First-principles data

DFT (PBE) predicts that monoclinic Al6P3Sb2As in Pm, No. 6 has an energy of mixing from Al2PAs and Al2PSb in the Pm structure of 14.68 meV/atom.
PBE+D3(BJ) predicts that monoclinic Al6P3SbAs2 in Pm, No. 6 (remark: doubtful: it includes the strain energy of another functional's geometry) has an energy of mixing from Al2PAs and Al2PSb in the Pm structure of 11.68 meV/atom.